Calculated properties

With r²SCAN+rVV10, we obtain for the band of the Si-O stretch of OH bonded to Si (the lower in wavenumber of 2 such; 2 modes per cell) at the reacting site after the step O-H* + Si(nPr)(OMe)3 → O-Si(OMe)3* + C3H8 on amorphous SiO₂ surface carrying 4.1 × 10¹⁴ OH/cm² (simulation cell of 1.5 nm²) (remark: such values missed their lab check in r2SCAN+rVV10; one small patch, and a learned potential made the glass; the product may have lower forms) a lowest harmonic frequency in the band of 925 cm^-1 and a maximum harmonic wavenumber among the band's modes of 941 cm^-1.
Calculations on the band of the twist of CH2 bonded to C and N (mixed with the wag of CH2 bonded to C and N; 3 modes per cell) at the reacting site after the step N-H* + Hf(NEtMe)4 → N-Hf(NEtMe)3* + HNEtMe on Si(100)-(2×1), with one NH2 and one H on each dimer, and every NH2 on the same side of the row (1.2 nm² cell) with r²SCAN+rVV10 (remark: the product may have lower forms) yield a lowest harmonic frequency in the band of 1320 cm^-1 and a maximum harmonic wavenumber among the band's modes of 1334 cm^-1.